First-principles data

1. cubic Rb2NaInF6 [Fm-3m]: AFQMC on cohesion (with the RPA's size correction) cohesive energy by AFQMC 4.054 eV per atom, share of the cohesive energy that comes from correlation 29 %
2. rock-salt SrO: AFQMC on cohesion (with the RPA's size correction) cohesive energy by AFQMC 5.222 eV per atom, share of the cohesive energy that comes from correlation 36 % [measured: cohesive energy 5.2 eV per atom (atomization enthalpy at 298 K, from measured heats, thermochemical cycle)]
3. MgGa2Se2S2 [R-3m]: AFQMC on cohesion (with the RPA's size correction) cohesive energy by AFQMC 3.746 eV per atom, share of the cohesive energy that comes from correlation 38 %
4. rhombohedral Rb2Ba2O3 [R-3m]: AFQMC on cohesion (with the RPA's size correction) cohesive energy by AFQMC 3.95 eV per atom, share of the cohesive energy that comes from correlation 46.5 %
5. tetragonal BeMoO4 [I-4]: AFQMC on cohesion (with the RPA's size correction) cohesive energy by AFQMC 5.73 eV per atom, share of the cohesive energy that comes from correlation 45.9 %
6. rhombohedral MgCdO2 [R-3m]: AFQMC on cohesion (with the RPA's size correction) cohesive energy by AFQMC 4.13 eV per atom, share of the cohesive energy that comes from correlation 40 %
7. rhombohedral SrGe(BO3)2 [R-3]: AFQMC on cohesion (with the RPA's size correction) cohesive energy by AFQMC 6.063 eV per atom, share of the cohesive energy that comes from correlation 31 %
8. monoclinic Mg2SnGeN4 [Pc]: AFQMC on cohesion (with the RPA's size correction) cohesive energy by AFQMC 4.384 eV per atom, share of the cohesive energy that comes from correlation 47 %